WC+SOC run on SnS (space group P63mc), at 1.5 GPa (remark: doubtful: it includes the strain energy of another functional's geometry) finished: enthalpy relative to the rock-salt phase = 212.5 meV atom⁻¹